DFT results

ωB97M-V/SMD//B3LYP-D4 run on wet-chemical step in which aqueous OH⁻ breaks the Si-Br bond on post-halogen-etch silicon (modeled as the cluster Si(SiH3)3-Br), 3 more waters included explicitly, 1 mol dm⁻³ etchant, proceeds directly with no adduct (remark: this method missed its lab check; the change with temperature is unreliable; rough, as its top isn't a saddle) finished: Gibbs free energy barrier at 80 °C (largest rise from the reactants or any preceding minimum) = 48.8 kJ/mol, log10 of the pseudo-first-order Eyring rate constant per bond in s⁻¹ at 80 °C and 1 mol/L etchant = 5.7
ωB97M-V/SMD//B3LYP-D4 run on aqueous cleavage of the Si-O bond of Si(OH)-O at a bridgehead of the cage Si(OSiH2O)3SiH (a cluster model of SiO2) by HF with H3O⁺, with 3 extra water molecules treated explicitly, 1 mol L⁻¹ preassembled etchant, via an associative pathway (remark: this method missed its lab check; the change with temperature is unreliable) finished: Gibbs free energy barrier at 80 °C (largest rise from the reactants or any preceding minimum) = 82.4 kJ/mol, log10 of the Eyring rate constant per bond (s⁻¹) at 80 °C and 1 M preassociated etchant = 0.7
ωB97M-V/SMD//B3LYP-D4 run on Si–Si bond cleavage by water in the Si cluster model SiH2(OH)-Si(OH)3 in the aqueous phase, associative reaction in pure water with 3 more waters included explicitly (remark: this method missed its lab check; the change with temperature is unreliable) finished: Gibbs free energy barrier at 80 °C (largest rise from the reactants or any preceding minimum) = 119.4 kJ/mol, log₁₀(k_TST/s⁻¹) per bond (pure H₂O, 80 °C) = -4.8, Gibbs free energy barrier at 160 °C (largest rise from the reactants or any preceding minimum) = 134.7 kJ/mol, log₁₀(k_TST/s⁻¹) per bond (pure H₂O, 160 °C) = -3.3
ωB97M-V/SMD//B3LYP-D4 run on the aqueous cleavage of the Ga-O bond of Ga(OH)2(H2O)-OIn(OH)2(H2O) (a cluster model of an oxide of In, Ga, Zn or Sn, such as IGZO or ITO) by HCl, 3 further explicit waters, etchant at 1 mol/L, its parts already together, a path on which the metal first binds the new group (remark: this method missed its lab check; the change with temperature is unreliable; rough, as its top isn't a saddle; the metal has fewer neighbors than in many solids, so may react far more easily than its film; the metal may hold too few waters; ωB97M-V's barriers on metals are below measured ones; forms with a further bridge, which can be much lower, were left out) finished: Gibbs free energy barrier at 80 °C (largest rise from the reactants or any preceding minimum) = 33.7 kJ/mol, log10 of the Eyring rate constant per bond (s⁻¹) at 80 °C and 1 M preassociated etchant = 7.9
ωB97M-V/SMD//B3LYP-D4 run on aqueous oxidation of the Ge-H bond of GeH(GeH3)2-H (a cluster model of germanium) by H2O2 with NH3, concerted oxidation pathway, 3 extra explicit waters, 1 mol L⁻¹ pre-associated etchant (remark: this method missed its lab check; the change with temperature is unreliable; B3LYP-D4 and ωB97M-V disagree, so the saddle may be misplaced; probably too high, as this functional overestimates saddles with a long O-O bond; ωB97M-V's barriers for Ge and SiGe are far above those from measured etch rates) finished: Gibbs free energy barrier at 80 °C (largest rise from the reactants or any preceding minimum) = 164.9 kJ/mol, log10 of the Eyring rate constant per bond (s⁻¹) at 80 °C and 1 M preassociated etchant = -11.5
ωB97M-V/SMD//B3LYP-D4 run on NH3-assisted hydrolysis of the Si–O bond in the SiO2 cluster model Si(OH)F2-OSiH3 in aqueous solution, 3 additional explicit water molecules, 1 M etchant, associative mechanism (remark: this method missed its lab check; the change with temperature is unreliable) finished: Gibbs free energy barrier at 80 °C (largest rise from the reactants or any preceding minimum) = 64.5 kJ/mol, log10 of the pseudo-first-order Eyring rate constant per bond in s⁻¹ at 80 °C and 1 mol/L etchant = 3.3
ωB97M-V/SMD//B3LYP-D4 run on hydrolytic Si–O cleavage facilitated by aqueous H2PO4⁻ in a Si(OSiH3)2F-OSiH3 cluster representing SiO2, 3 additional explicit water molecules, 1 M etchant, associative mechanism (remark: this method missed its lab check; the change with temperature is unreliable) finished: Gibbs free energy barrier at 80 °C (largest rise from the reactants or any preceding minimum) = 63.7 kJ/mol, log10 of the pseudo-first-order Eyring rate constant per bond in s⁻¹ at 80 °C and 1 mol/L etchant = 3.4, Gibbs free energy barrier at 160 °C (largest rise from the reactants or any preceding minimum) = 80.1 kJ/mol, log10 of the pseudo-first-order Eyring rate constant per bond in s⁻¹ at 160 °C and 1 mol/L etchant = 3.3
ωB97M-V/SMD//B3LYP-D4 run on the aqueous cleavage of the Si-C bond of Si(OH)3-CH2SiH3 (a cluster model of SiC or SiCO) by OH⁻, 3 further explicit waters, etchant at 1 mol/L, associative path (remark: this method missed its lab check; the change with temperature is unreliable) finished: Gibbs free energy barrier at 80 °C (largest rise from the reactants or any preceding minimum) = 100.6 kJ/mol, log10 of the pseudo-first-order Eyring rate constant per bond in s⁻¹ at 80 °C and 1 mol/L etchant = -2.0
ωB97M-V/SMD//B3LYP-D4 run on the aqueous cleavage of the Si-N bond of Si(OH)3-N(SiH3)2 (a cluster model of silicon nitride) by NH2OH (by its O), 3 further explicit waters, etchant at 1 mol/L, associative path (remark: this method missed its lab check; the change with temperature is unreliable; ωB97M-V's Si-N barriers are far below those from measured etch rates) finished: Gibbs free energy barrier at 80 °C (largest rise from the reactants or any preceding minimum) = 94.9 kJ/mol, log10 of the pseudo-first-order Eyring rate constant per bond in s⁻¹ at 80 °C and 1 mol/L etchant = -1.2
ωB97M-V/SMD//B3LYP-D4 run on acid hydrolysis of the Si–C bond in Si(OH)2F-CH2SiH3 (a cluster model of SiC or SiCO) by H3O⁺ in aqueous solution, 3 more waters included explicitly, 1 mol dm⁻³ etchant, proceeds directly with no adduct (remark: this method missed its lab check; the change with temperature is unreliable; probably too high, as the hydronium must stay beside the bond) finished: Gibbs free energy barrier at 80 °C (largest rise from the reactants or any preceding minimum) = 183.4 kJ/mol, log10 of the pseudo-first-order Eyring rate constant per bond in s⁻¹ at 80 °C and 1 mol/L etchant = -14.3, Gibbs free energy barrier at 160 °C (largest rise from the reactants or any preceding minimum) = 199.4 kJ/mol, log10 of the pseudo-first-order Eyring rate constant per bond in s⁻¹ at 160 °C and 1 mol/L etchant = -11.1
ωB97M-V/SMD//B3LYP-D4 run on rupture of the Si–O bond of Si(NHSiH3)2(OH)-OSiH3 (a model cluster for silicon oxynitride) by a water molecule with the aid of H3PO4 in aqueous solution, 3 additional explicit water molecules, 1 M etchant, associative mechanism (remark: this method missed its lab check; the change with temperature is unreliable) finished: Gibbs free energy barrier at 80 °C (largest rise from the reactants or any preceding minimum) = 77.9 kJ/mol, log10 of the pseudo-first-order Eyring rate constant per bond in s⁻¹ at 80 °C and 1 mol/L etchant = 1.3, Gibbs free energy barrier at 160 °C (largest rise from the reactants or any preceding minimum) = 96.4 kJ/mol, log10 of the pseudo-first-order Eyring rate constant per bond in s⁻¹ at 160 °C and 1 mol/L etchant = 1.3
ωB97M-V/SMD//B3LYP-D4 run on HF2⁻ attack in water that cleaves the Ge–O bond of GeF3-OSiH3 (a molecular model of SiGe oxide), 3 additional explicit water molecules, 1 M etchant, associative mechanism (remark: this method missed its lab check; the change with temperature is unreliable) finished: Gibbs free energy barrier at 80 °C (largest rise from the reactants or any preceding minimum) = 46.5 kJ/mol, log10 of the pseudo-first-order Eyring rate constant per bond in s⁻¹ at 80 °C and 1 mol/L etchant = 6.0
ωB97M-V/SMD//B3LYP-D4 run on the aqueous cleavage of the Si-N bond of Si(OH)2-NH in the ring Si(OH)2NH(SiH2NH)2 (a cluster model of silicon nitride) by H3PO4, 3 further explicit waters, etchant at 1 mol/L, associative path (remark: this method missed its lab check; the change with temperature is unreliable; ωB97M-V's Si-N barriers are far below those from measured etch rates) finished: Gibbs free energy barrier at 80 °C (largest rise from the reactants or any preceding minimum) = 42.5 kJ/mol, log10 of the pseudo-first-order Eyring rate constant per bond in s⁻¹ at 80 °C and 1 mol/L etchant = 6.6, Gibbs free energy barrier at 160 °C (largest rise from the reactants or any preceding minimum) = 60.4 kJ/mol, log10 of the pseudo-first-order Eyring rate constant per bond in s⁻¹ at 160 °C and 1 mol/L etchant = 5.7
ωB97M-V/SMD//B3LYP-D4 run on the aqueous cleavage of the Ge-O bond of GeH2(SiH3)-OH (a cluster model of SiGe) by H3PO4, 3 further explicit waters, etchant at 1 mol/L, associative path (remark: this method missed its lab check; the change with temperature is unreliable) finished: Gibbs free energy barrier at 80 °C (largest rise from the reactants or any preceding minimum) = 56.7 kJ/mol, log10 of the pseudo-first-order Eyring rate constant per bond in s⁻¹ at 80 °C and 1 mol/L etchant = 4.5, Gibbs free energy barrier at 160 °C (largest rise from the reactants or any preceding minimum) = 71.7 kJ/mol, log10 of the pseudo-first-order Eyring rate constant per bond in s⁻¹ at 160 °C and 1 mol/L etchant = 4.3
ωB97M-V/SMD//B3LYP-D4 run on B–O bond cleavage in the borosilicate glass cluster model [B(OH)F2-OSiH3]⁻ by HF2⁻ in aqueous solution, dissociative mechanism, 3 additional explicit waters, etchant concentration 1 mol/L (remark: this method missed its lab check; the change with temperature is unreliable; continuum solvation is poor at so high a charge; rough, as its top isn't a saddle) finished: Gibbs free energy barrier at 80 °C (largest rise from the reactants or any preceding minimum) = 94.5 kJ/mol, log10 of the pseudo-first-order Eyring rate constant per bond in s⁻¹ at 80 °C and 1 mol/L etchant = -1.1
ωB97M-V/SMD//B3LYP-D4 run on Si-F hydrolysis of Si(SiH3)3-F by H2O (halogen-etched Si cluster model, aqueous), associative reaction in pure water with 6 more waters included explicitly (remark: this method missed its lab check; the change with temperature is unreliable) finished: Gibbs free energy barrier at 80 °C (largest rise from the reactants or any preceding minimum) = 72.7 kJ/mol, log₁₀(k_TST/s⁻¹) per bond (pure H₂O, 80 °C) = 2.1, Gibbs free energy barrier at 160 °C (largest rise from the reactants or any preceding minimum) = 87.9 kJ/mol, log₁₀(k_TST/s⁻¹) per bond (pure H₂O, 160 °C) = 2.4
ωB97M-V/SMD//B3LYP-D4 run on ring-opening reaction between aqueous HF2⁻ and the strained-SiO2 model compound Si(OH)2O(SiH2O)2 via Si–O scission at Si(OH)2-O, 3 additional explicit water molecules, 1 M etchant, associative mechanism (remark: this method missed its lab check; the change with temperature is unreliable) finished: Gibbs free energy barrier at 80 °C (largest rise from the reactants or any preceding minimum) = 49.2 kJ/mol, log10 of the pseudo-first-order Eyring rate constant per bond in s⁻¹ at 80 °C and 1 mol/L etchant = 5.6
ωB97M-V/SMD//B3LYP-D4 run on aqueous cleavage of the Si-O bond of Si(CH2NH2)(OH)2-OSiH3 (a cluster model of a low-k film or a silane's monolayer) by OH⁻, 3 additional explicit water molecules, 1 M etchant, associative mechanism (remark: this method missed its lab check; the change with temperature is unreliable) finished: Gibbs free energy barrier at 80 °C (largest rise from the reactants or any preceding minimum) = 61.8 kJ/mol, log10 of the pseudo-first-order Eyring rate constant per bond in s⁻¹ at 80 °C and 1 mol/L etchant = 3.7
ωB97M-V/SMD//B3LYP-D4 run on wet-etch step in which HF in water breaks the Si-Ge bond of the SiGe cluster model SiH3-GeH3, 3 additional explicit water molecules, 1 M etchant, associative mechanism (remark: this method missed its lab check; the change with temperature is unreliable; ωB97M-V's barriers for Ge and SiGe are far above those from measured etch rates) finished: Gibbs free energy barrier at 80 °C (largest rise from the reactants or any preceding minimum) = 92.2 kJ/mol, log10 of the pseudo-first-order Eyring rate constant per bond in s⁻¹ at 80 °C and 1 mol/L etchant = -0.8
ωB97M-V/SMD//B3LYP-D4 run on water-induced splitting of the Si–N linkage of Si(NH2)2F-NHSiH3 (a molecular model of silicon nitride) in aqueous media, associative reaction in pure water with 2 more waters included explicitly (remark: this method missed its lab check; the change with temperature is unreliable; ωB97M-V's Si-N barriers are far below those from measured etch rates) finished: Gibbs free energy barrier at 80 °C (largest rise from the reactants or any preceding minimum) = 79.1 kJ/mol, log₁₀(k_TST/s⁻¹) per bond (pure H₂O, 80 °C) = 1.2, Gibbs free energy barrier at 160 °C (largest rise from the reactants or any preceding minimum) = 96.0 kJ/mol, log₁₀(k_TST/s⁻¹) per bond (pure H₂O, 160 °C) = 1.4
ωB97M-V/SMD//B3LYP-D4 run on aqueous SiF3-OSiH3 + HF + H3O⁺ reaction (Si–O cleavage, SiO2 cluster model), with 3 extra water molecules treated explicitly, 1 mol L⁻¹ preassembled etchant, via an associative pathway (remark: this method missed its lab check; the change with temperature is unreliable) finished: Gibbs free energy barrier at 80 °C (largest rise from the reactants or any preceding minimum) = 51.6 kJ/mol, log10 of the Eyring rate constant per bond (s⁻¹) at 80 °C and 1 M preassociated etchant = 5.2
ωB97M-V/SMD//B3LYP-D4 run on aqueous Si-F hydrolysis on post-halogen-etch Si (SiH(SiH3)2-F cluster) with H3O⁺ as the acid, 3 additional explicit water molecules, 1 M etchant, associative mechanism (remark: this method missed its lab check; the change with temperature is unreliable; probably too high, as the hydronium must stay beside the bond) finished: Gibbs free energy barrier at 80 °C (largest rise from the reactants or any preceding minimum) = 98.4 kJ/mol, log10 of the pseudo-first-order Eyring rate constant per bond in s⁻¹ at 80 °C and 1 mol/L etchant = -1.7, Gibbs free energy barrier at 160 °C (largest rise from the reactants or any preceding minimum) = 114.6 kJ/mol, log10 of the pseudo-first-order Eyring rate constant per bond in s⁻¹ at 160 °C and 1 mol/L etchant = -0.9
ωB97M-V/SMD//B3LYP-D4 run on rupture of the Sn–O linkage of Sn(OH)3–OSi(OH)3 (a molecular model of tin silicate) on reaction with H3PO4 in water, 3 added explicit waters, c(etchant) = 1 mol/L, via initial addition of the new group to the metal (remark: this method missed its lab check; the change with temperature is unreliable; the vibrations don't confirm a saddle; the metal has fewer neighbors than in many solids, so may react far more easily than its film; the metal may hold too few waters; ωB97M-V's barriers on metals are below measured ones; forms with a further bridge, which can be much lower, were left out) finished: Gibbs free energy barrier at 80 °C (largest rise from the reactants or any preceding minimum) = 50.0 kJ/mol, log10 of the pseudo-first-order Eyring rate constant per bond in s⁻¹ at 80 °C and 1 mol/L etchant = 5.5, Gibbs free energy barrier at 160 °C (largest rise from the reactants or any preceding minimum) = 49.4 kJ/mol, log10 of the pseudo-first-order Eyring rate constant per bond in s⁻¹ at 160 °C and 1 mol/L etchant = 7.0
ωB97M-V/SMD//B3LYP-D4 run on the aqueous cleavage of the Si-O bond of Si(OSiH3)F2-OSiH3 (a cluster model of SiO2) by HF, 3 further explicit waters, etchant at 1 mol/L, associative path (remark: this method missed its lab check; the change with temperature is unreliable) finished: Gibbs free energy barrier at 80 °C (largest rise from the reactants or any preceding minimum) = 51.7 kJ/mol, log10 of the pseudo-first-order Eyring rate constant per bond in s⁻¹ at 80 °C and 1 mol/L etchant = 5.2
ωB97M-V/SMD//B3LYP-D4 run on Al-O bond breaking by H2PO4⁻(aq) in Al2O3 modeled as an Al(OH)2(H2O)-OAl(OH)2(H2O) cluster, 3 added explicit waters, c(etchant) = 1 mol/L, via initial addition of the new group to the metal (remark: this method missed its lab check; the change with temperature is unreliable; the metal has fewer neighbors than in many solids, so may react far more easily than its film; the metal may hold too few waters; ωB97M-V's barriers on metals are below measured ones; forms with a further bridge, which can be much lower, were left out) finished: Gibbs free energy barrier at 80 °C (largest rise from the reactants or any preceding minimum) = 39.9 kJ/mol, log10 of the pseudo-first-order Eyring rate constant per bond in s⁻¹ at 80 °C and 1 mol/L etchant = 7.0, Gibbs free energy barrier at 160 °C (largest rise from the reactants or any preceding minimum) = 41.1 kJ/mol, log10 of the pseudo-first-order Eyring rate constant per bond in s⁻¹ at 160 °C and 1 mol/L etchant = 8.0
ωB97M-V/SMD//B3LYP-D4 run on Si–O scission in Si(OH)3-OH by HF2⁻(aq), no further explicit waters, etchant at 1 mol/L, associative path (remark: this method missed its lab check; the change with temperature is unreliable; with so few waters the separated reactants lie too high, so the etchant seems too reactive) finished: Gibbs free energy barrier at 80 °C (largest rise from the reactants or any preceding minimum) = 35.7 kJ/mol, log10 of the pseudo-first-order Eyring rate constant per bond in s⁻¹ at 80 °C and 1 mol/L etchant = 7.6
ωB97M-V/SMD//B3LYP-D4 run on SiON wet-etch step in which HF and H3O⁺ jointly cleave the Si-O bond of the model cluster Si(NH2)(OH)2-OSiH3 in water, with 3 extra water molecules treated explicitly, 1 mol L⁻¹ preassembled etchant, via an associative pathway (remark: this method missed its lab check; the change with temperature is unreliable; probably overstates the barrier, as another protonated group would leave first) finished: Gibbs free energy barrier at 80 °C (largest rise from the reactants or any preceding minimum) = 42.9 kJ/mol, log10 of the Eyring rate constant per bond (s⁻¹) at 80 °C and 1 M preassociated etchant = 6.5
ωB97M-V/SMD//B3LYP-D4 run on aqueous cleavage of the Hf-O bond of Hf(OH)3-OHf(OH)3 (a cluster model of HfO2) by oxalic acid, 3 added explicit waters, c(etchant) = 1 mol/L, via initial addition of the new group to the metal (remark: this method missed its lab check; the change with temperature is unreliable; rough, as its top isn't a saddle; the metal has fewer neighbors than in many solids, so may react far more easily than its film; the metal may hold too few waters; ωB97M-V's barriers on metals are below measured ones; forms with a further bridge, which can be much lower, were left out) finished: Gibbs free energy barrier at 80 °C (largest rise from the reactants or any preceding minimum) = 71.3 kJ/mol, log10 of the pseudo-first-order Eyring rate constant per bond in s⁻¹ at 80 °C and 1 mol/L etchant = 2.3
ωB97M-V/SMD//B3LYP-D4 run on aqueous HO2⁻ etch step that breaks the Ge-O bond of the GeO2 model cluster Ge(OH)3-OGe(OH)3 but not the etchant's O-O bond, 3 additional explicit water molecules, 1 M etchant, associative mechanism (remark: this method missed its lab check; the change with temperature is unreliable) finished: Gibbs free energy barrier at 80 °C (largest rise from the reactants or any preceding minimum) = 47.2 kJ/mol, log10 of the pseudo-first-order Eyring rate constant per bond in s⁻¹ at 80 °C and 1 mol/L etchant = 5.9
ωB97M-V/SMD//B3LYP-D4 run on the aqueous cleavage of the Ge-Ge bond of GeH(GeH3)(SiH3)-GeH3 (a cluster model of SiGe) by OH⁻, 3 further explicit waters, etchant at 1 mol/L, direct path with no adduct (remark: this method missed its lab check; the change with temperature is unreliable; ωB97M-V's barriers for Ge and SiGe are far above those from measured etch rates) finished: Gibbs free energy barrier at 80 °C (largest rise from the reactants or any preceding minimum) = 125.4 kJ/mol, log10 of the pseudo-first-order Eyring rate constant per bond in s⁻¹ at 80 °C and 1 mol/L etchant = -5.7
ωB97M-V/SMD//B3LYP-D4 run on breaking of the Ge-O bond in a cluster model of GeO2, Ge(OGeH3)(OH)2-OGeH3, on reaction with F⁻ in the aqueous phase, 3 additional explicit water molecules, 1 M etchant, associative mechanism (remark: this method missed its lab check; the change with temperature is unreliable) finished: Gibbs free energy barrier at 80 °C (largest rise from the reactants or any preceding minimum) = 84.1 kJ/mol, log10 of the pseudo-first-order Eyring rate constant per bond in s⁻¹ at 80 °C and 1 mol/L etchant = 0.4
ωB97M-V/SMD//B3LYP-D4 run on splitting of Si(CH3)3–CH3 (a cluster mimicking low-k organosilica) at the Si–C bond by HF2⁻ under aqueous conditions, 3 more waters included explicitly, 1 mol dm⁻³ etchant, proceeds directly with no adduct (remark: this method missed its lab check; the change with temperature is unreliable; B3LYP-D4 and ωB97M-V disagree, so the saddle may be misplaced) finished: Gibbs free energy barrier at 80 °C (largest rise from the reactants or any preceding minimum) = 180.5 kJ/mol, log10 of the pseudo-first-order Eyring rate constant per bond in s⁻¹ at 80 °C and 1 mol/L etchant = -13.8